{"formula": "NaCd2AlSe4", "sg": "I-4", "case": "at 2 GPa", "xc": "PET-OMat-S+D3(BJ) (machine-learned potential)", "volume [A^3/atom]": 26}
{"formula": "La2ZrScGe2", "sg": "Immm", "case": "at 4 GPa", "xc": "DFT-HSE06", "remark": "without LO-TO splitting", "highest phonon wavenumber at q = 0 (without LO–TO splitting) [cm⁻¹]": 258}